Calculated properties

formula & system & functional & remark & result \\
\hline
loss of H⁺ and H$_2$O from [Sn(OH)(H$_2$O)$_3$]⁺ to give [Sn(OH)$_2$(H$_2$O)] in water & - & DLPNO-CCSD(T)/CBS//B3LYP-D4 plus ωB97M-V/SMD solvation with no outer waters and a literature proton hydration energy & the same calculation in ωB97M-V/SMD missed its lab check; the method's mean absolute error on like measurements is 4.4 log units & acid ionization constant (pK_a) at 25 °C 1.9 \\
the aqueous equilibrium [Ti(OH)4(H2O)2] ⇌ [TiO(OH)3]⁻ + 2 H2O + H⁺ & - & PBE0-D3(BJ)/SMD//B3LYP-D4 with no outer waters and a literature proton hydration energy & the same calculation in ωB97M-V/SMD missed its lab check; the method's mean absolute error on like measurements is 4.1 log units & acid ionization constant (pK_a) at 25 °C 3.0 \\
acid dissociation [Cr(OH)$_3$(H$_2$O)$_3$] ⇌ [Cr(OH)$_4$(H$_2$O)$_2$]⁻ + H⁺ in water & - & r²SCAN-D4/SMD//B3LYP-D4 with no outer waters and a literature proton hydration energy & the same calculation in ωB97M-V/SMD missed its lab check; the method's mean absolute error on like measurements is 4.0 log units & acid ionization constant (pK_a) at 25 °C 11.7 \\
dissociation of aqueous [Ru(C$_3$H$_4$N$_2$)(H$_2$O)$_5$]²⁺ into [Ru(C$_3$H$_4$N$_2$)(OH)(H$_2$O)$_4$]⁺ and H⁺ & ligand, in any protonation state: imidazole & PBE0-D3(BJ)/SMD//B3LYP-D4 with no outer waters and a literature proton hydration energy & the same calculation in ωB97M-V/SMD missed its lab check; the method's mean absolute error on like measurements is 4.1 log units & acid ionization constant (pK_a) at 25 °C 11.1 \\
the aqueous equilibrium [MoO2(C6H5O2)(OH)(H2O)] ⇌ [MoO2(C6H4O2)(OH)(H2O)]⁻ + H⁺ & ligand, in any protonation state: catecholate & DLPNO-CCSD(T)/CBS//B3LYP-D4 plus ωB97M-V/SMD solvation with no outer waters and a literature proton hydration energy & the same calculation in ωB97M-V/SMD missed its lab check; the method's mean absolute error on like measurements is 4.4 log units & acid ionization constant (pK_a) at 25 °C 0.7 \\
the aqueous equilibrium [Cd(C6H5N3)(H2O)5]²⁺ ⇌ [Cd(C6H4N3)(H2O)5]⁺ + H⁺ & ligand, in any protonation state: benzotriazole & PBE0-D3(BJ)/SMD//B3LYP-D4 with no outer waters and a literature proton hydration energy & the same calculation in ωB97M-V/SMD missed its lab check; the method's mean absolute error on like measurements is 4.1 log units & acid ionization constant (pK_a) at 25 °C 6.2 \\
the aqueous equilibrium [In(NH3)3(H2O)3]³⁺ ⇌ [In(NH3)3(OH)(H2O)2]²⁺ + H⁺ & - & r²SCAN-D4/SMD//B3LYP-D4 with 12 explicit outer waters & the same calculation in ωB97M-V/SMD missed its lab check; the method's mean absolute error on like measurements is 2.6 log units & acid ionization constant (pK_a) at 25 °C 2.3 \\
acid dissociation [ZnCl$_2$(H$_2$O)$_2$] ⇌ [ZnCl$_2$(OH)(H$_2$O)]⁻ + H⁺ in water & - & r²SCAN-D4/SMD//B3LYP-D4 with no outer waters and a literature proton hydration energy & the same calculation in ωB97M-V/SMD missed its lab check; the method's mean absolute error on like measurements is 4.0 log units & acid ionization constant (pK_a) at 25 °C 8.5 \\
solution-phase ionization [Si(C$_2$H$_4$NO$_2$)(OH)$_4$]⁻ + H$_2$O ⇄ [Si(C$_2$H$_4$NO$_2$)(OH)$_5$]²⁻ + H⁺ (solvent: water) & ligand, in any protonation state: glycinate & ωB97M-V/SMD//B3LYP-D4 with no outer waters and a literature proton hydration energy & this method missed its lab check; the method's mean absolute error on like measurements is 4.1 log units & acid ionization constant (pK_a) at 25 °C 21.6; standard free energy of reaction (ΔG°_r, 25 °C) 123.2 kJ mol⁻¹ \\
dissociation of [BiF$_2$(H$_2$O)$_5$]⁺ into [BiF$_2$(OH)(H$_2$O)$_2$], 2 H$_2$O and H⁺ in aqueous solution & - & PBE0-D3(BJ)/SMD//B3LYP-D4 with 12 explicit outer waters & the same calculation in ωB97M-V/SMD missed its lab check; the method's mean absolute error on like measurements is 2.2 log units & acid ionization constant (pK_a) at 25 °C 1.3 \\
the aqueous equilibrium [Ce(HSO4)(H2O)7]²⁺ ⇌ [Ce(SO4)(H2O)7]⁺ + H⁺ & ligand, in any protonation state: sulfate & ωB97M-V/SMD//B3LYP-D4 with 12 explicit outer waters & this method missed its lab check; the method's mean absolute error on like measurements is 1.6 log units & acid ionization constant (pK_a) at 25 °C -1.8; standard free energy of reaction (ΔG°_r, 25 °C) -10.4 kJ mol⁻¹ \\
aqueous equilibrium [Ni(C4H5O6)(H2O)4]⁺ + H2O ⇌ [Ni(C4H4O6)(H2O)5] + H⁺ & ligand, in any protonation state: L-tartrate & PBE0-D3(BJ)/SMD//B3LYP-D4 with no outer waters and a literature proton hydration energy & the same calculation in ωB97M-V/SMD missed its lab check; the method's mean absolute error on like measurements is 4.1 log units & acid ionization constant (pK_a) at 25 °C 3.6 \\
[Cr(OH)(H$_2$O)$_4$]⁺(aq) = [Cr(OH)$_2$(H$_2$O)$_3$](aq) + H⁺(aq) & - & ωB97M-V/C-PCM//B3LYP-D4 with no outer waters and a literature proton hydration energy & the same calculation in ωB97M-V/SMD missed its lab check & acid ionization constant (pK_a) at 25 °C 9.4 \\
[Ni(H$_3$SiO$_4$)(H$_2$O)$_5$]⁺(aq) = [Ni(H$_3$SiO$_4$)(OH)(H$_2$O)$_4$](aq) + H⁺(aq) & ligand, in any protonation state: silicate & ωB97M-V/C-PCM//B3LYP-D4 with no outer waters and a literature proton hydration energy & the same calculation in ωB97M-V/SMD missed its lab check & acid ionization constant (pK_a) at 25 °C 9.4 \\
the aqueous equilibrium [Mn(C3H4N2)(H2O)5]²⁺ ⇌ [Mn(C3H4N2)(OH)(H2O)4]⁺ + H⁺ & ligand, in any protonation state: imidazole & ωB97M-V/SMD//B3LYP-D4 with 12 explicit outer waters & this method missed its lab check; the method's mean absolute error on like measurements is 1.6 log units & acid ionization constant (pK_a) at 25 °C 7.7; standard free energy of reaction (ΔG°_r, 25 °C) 43.7 kJ mol⁻¹ \\
dissociation of [VOF(OH)(H$_2$O)$_3$]⁺ into [VOF(OH)$_2$], 2 H$_2$O and H⁺ in aqueous solution & - & r²SCAN-D4/SMD//B3LYP-D4 with 12 explicit outer waters & the same calculation in ωB97M-V/SMD missed its lab check; the method's mean absolute error on like measurements is 2.6 log units; a species often fell apart among outer waters & acid ionization constant (pK_a) at 25 °C -2.6 \\